The (100) surface of Li3PSe4 [I-42m] (11.9 Å film) was studied in HSE06, where its E<sub>vac</sub> − E<sub>VBM</sub> equals 5.95 eV. Within LDA, a (001)-cut slab of calcium chloride (CaCl<sub>2</sub>) (ca. 10 Å thick, outermost calcium exchanged for magnesium) is found to have an E<sub>vac</sub> − E<sub>VBM</sub> of 7.40 eV. Within LDA, a sheet of Ga2TeSe [P63mc] (2 layers) (remark: doubtful) is found to have an E<sub>vac</sub> − E<sub>VBM</sub> of 5.69 eV. A free-standing 2D crystal of CdPbI4 [No. 10] (thickness of 2 layers) was studied in PBE+D3(BJ), where its E<sub>vac</sub> − E<sub>VBM</sub> equals 6.09 eV. Within PBEsol, nitrogen incorporated on the sulfur sublattice in a sheet of WSSe (site fraction 1/12) is found to have an E<sub>vac</sub> − E<sub>VBM</sub> of 5.27 eV. A (001) film of ZrGeO4 (about 10 Å thick) was studied in PBE0@PBE, where its E<sub>vac</sub> − E<sub>VBM</sub> equals 9.19 eV. Within PBEsol, Hg<sub>3</sub>S<sub>2</sub>Se(100) [I-4m2, tetragonal] (film 8.4 angstroms in thickness) is found to have an E<sub>vac</sub> − E<sub>VBM</sub> of 5.40 eV. KScSTe(11-20) [R3m, rhombohedral] (film 4.1 angstroms in thickness) was studied in PBE, where its E<sub>vac</sub> − E<sub>VBM</sub> equals 5.03 eV. The (010) facet of tantalum pentoxide (Ta<sub>2</sub>O<sub>5</sub>) [Pmmn, orthorhombic] (film 13.0 angstroms in thickness) was studied in vdW-DF-C09, where its E<sub>vac</sub> − E<sub>VBM</sub> equals 5.42 eV. CdZnTe<sub>2</sub>(11-20) [R3m, rhombohedral] (film 4.4 angstroms in thickness) was studied in HSE06@PBE, where its E<sub>vac</sub> − E<sub>VBM</sub> equals 5.84 eV. Zn<sub>5</sub>S<sub>2</sub>Te<sub>3</sub>(11-20) [R3m, rhombohedral] (film 6.1 angstroms in thickness) was studied in LDA, where its E<sub>vac</sub> − E<sub>VBM</sub> equals 5.57 eV. An atomically thin sheet of InGaSe<sub>2</sub> [R3m, rhombohedral] (thickness of 3 layers) was studied in PBEsol+D3(BJ) (remark: doubtful), where its E<sub>vac</sub> − E<sub>VBM</sub> equals 5.65 eV. Within SCAN, an atomically thin sheet of ScBiSb<sub>2</sub>Se<sub>3</sub>Te<sub>3</sub> (remark: doubtful) is found to have an E<sub>vac</sub> − E<sub>VBM</sub> of 5.72 eV. A sheet of BiSbTe3 [R3m] (1 layer) was studied in r2SCAN+rVV10 (remark: doubtful), where its E<sub>vac</sub> − E<sub>VBM</sub> equals 5.23 eV. The (110) facet of lithium metasilicate (Li<sub>2</sub>SiO<sub>3</sub>) [Cmc2<sub>1</sub>, orthorhombic] (film 9.2 angstroms in thickness) was studied in PBE, where its E<sub>vac</sub> − E<sub>VBM</sub> equals 6.93 eV. An atomically thin sheet of rhombohedral bismuth selenide (thickness of 2 layers) was studied in PBE+D3(BJ), where its E<sub>vac</sub> − E<sub>VBM</sub> equals 5.58 eV. The (11-20) surface of InGaPAs [R3m] (8.1 Å film) was studied in PBE+D3(BJ), where its E<sub>vac</sub> − E<sub>VBM</sub> equals 5.10 eV. Mg<sub>2</sub>AsI(11-20) [R3m, rhombohedral] (film 6.6 angstroms in thickness) was studied in PBE+D3(BJ), where its E<sub>vac</sub> − E<sub>VBM</sub> equals 5.01 eV. The (110) facet of carbon (C) [Fd-3m, cubic] (hydrogen-terminated film, 18.9 Å thick) was studied in r2SCAN, where its E<sub>vac</sub> − E<sub>VBM</sub> equals 2.96 eV. Within LDA, scandium aluminate perovskite(001) (film 5.0 angstroms in thickness) is found to have an E<sub>vac</sub> − E<sub>VBM</sub> of 6.25 eV. Within PBEsol+D3(BJ), alpha-cristobalite germanium dioxide(100) (film 7.5 angstroms in thickness) is found to have an E<sub>vac</sub> − E<sub>VBM</sub> of 7.55 eV. An atomically thin sheet of Hf<sub>2</sub>ZrSe<sub>6</sub> [P-31m, trigonal] (thickness of 3 layers) was studied in PBE+D3(BJ), where its E<sub>vac</sub> − E<sub>VBM</sub> equals 5.45 eV. An atomically thin sheet of WMoS<sub>2</sub>Te<sub>2</sub> (in-plane strain ε<sub>xx</sub> = ε<sub>yy</sub> = +2.4%) was studied in r2SCAN, where its E<sub>vac</sub> − E<sub>VBM</sub> equals 5.28 eV. The (11-20) surface of CsLiS [P63/mmc] (8.5 Å film) was studied in r2SCAN, where its E<sub>vac</sub> − E<sub>VBM</sub> equals 3.78 eV.